{"compound": "TiRuIr2O8", "space_group": "Imm2", "method": "BLYP", "calculated E_gap [eV]": 0.00}
{"compound": "orthorhombic Ti3FeN", "space_group": "Cmcm", "system": "N-site P (P_N), 1 in every 6 substituted", "method": "hybrid DFT (HSE06)", "DOS within ~0.4 eV of EF [states/eV per atom]": 0.365}
{"compound": "hexagonal ordered Mg0.5Zn0.5O", "space_group": "P63mc", "system": "neutral Zn vacancy (V_Zn), simulation box of 32 atoms", "method": "MS1", "net spin magnetisation per cell [Bohr magnetons]": 2, "maximum local spin moment [Bohr magnetons]": 0.467}
{"compound": "tetragonal Mg4FeRh5", "space_group": "P4/mmm", "system": "(1 0 1) face, slab thickness = 6.0 Å", "method": "DFT (r2SCAN)", "surface formation energy [J/m^2]": 2.04}
{"compound": "rhombohedral strontium digermanide", "space_group": "R-3m", "system": "(11-20) face, slab thickness = 8.2 Å", "method": "LAK", "ionisation energy [eV]": 3.27}
{"compound": "rhombohedral ordered In0.2Al0.8As0.4Sb0.6", "space_group": "R3m", "system": "As-site S (S_As) (site 1 of 2), 12.5% S doping", "method": "r2SCAN0", "calculated largest Eg near the Fermi energy [eV]": 0.262, "calculated HOMO-LUMO energy gap ΔEHL [eV]": 0.000}
{"compound": "monoclinic Ta5Mo", "space_group": "C2/m", "system": "(1 0 0) face, slab thickness = 9.8 Å", "method": "DFT (r2SCAN)", "work function [eV]": 3.78}
{"compound": "orthorhombic RuRhAl12", "space_group": "Amm2", "method": "BEEF-vdW", "DOS within ~0.4 eV of EF [states/eV per atom]": 0.322}
{"compound": "tetragonal TaNbCrRu", "space_group": "P4mm", "system": "(1 1 0) face, slab thickness = 8.7 Å", "method": "MS-PBEl", "remark": "doubtful: the cells may be in different spin or electronic states, so their differences needn't come from the stated change", "work function [eV]": 4.47}
{"compound": "tetragonal NbPd3Zn2", "space_group": "P4/mmm", "system": "Nb-site Ta (Ta_Nb), 1 in every 4 substituted", "method": "DFT (r2SCAN)", "DOS within ~0.4 eV of EF [states/eV per atom]": 0.395}
{"compound": "trigonal La2Ir", "space_group": "P-3m1", "system": "(10-10) face, slab thickness = 3.6 Å", "method": "DFT (r2SCAN)", "surface formation energy [J/m^2]": 0.96}
{"compound": "triclinic In5Al2As7", "space_group": "P1", "system": "Al-site Fe (Fe_Al) (site 2 of 2), 1 in every 4 substituted", "method": "DFT (r2SCAN)", "net spin magnetisation per cell [Bohr magnetons]": 5, "maximum local spin moment [Bohr magnetons]": 3.629}